{"formula": "rutile titanium dioxide", "sg": "P4₂/mnm, no. 136", "case": "Co substitutional on Ti, charge 0, spin 1/2, about C1 symmetry, nucleus: Ti with 6 O at 1.88 to 2.01 Å, 3.5 Å from the atom with the most spin", "xc": "HSE06", "remark": "hardly checked against measurements for such a metal; a lower, rearranged state exists", "isotropic hyperfine parameter a for ⁴⁷Ti [MHz]": 0.89, "⁴⁷Ti anisotropic hyperfine coupling b (A∥ = a + 2b) [MHz]": 0.08}
{"formula": "hafnium oxide", "sg": "Pca2₁, no. 29", "case": "Ti substitutional on Hf, charge +2, spin 1, about C1 symmetry, nucleus: Ti with 7 O at 1.91 to 2.25 Å, part of the defect, 2.25 Å from the atom with the most spin", "xc": "r2SCAN on HSE06 geometries", "remark": "transition-metal guests' couplings missed their lab check; a lower, rearranged state exists; much of the isotropic part may be the PAW potential's error; the electron may be partly the host's own; the orbital term is left out, and may be large; in a test radical the isotropic part was over 25% off the all-electron value", "isotropic hyperfine parameter a for ⁴⁷Ti [MHz]": 4.77}
{"formula": "tetragonal strontium titanate", "sg": "I4/mcm, no. 140", "case": "Co substitutional on Ti, charge -1, spin 2, about C1 symmetry, nucleus: Ti with 6 O at 1.87 to 2.04 Å, 3.88 Å from the atom with the most spin", "xc": "PBEsol on HSE06 geometries", "remark": "hardly checked against measurements for such a metal; the ground state is unsure; some of the distortion may be the host's own", "isotropic hyperfine parameter a for ⁴⁷Ti [MHz]": -1.79, "⁴⁷Ti anisotropic hyperfine coupling b (A∥ = a + 2b) [MHz]": -0.35}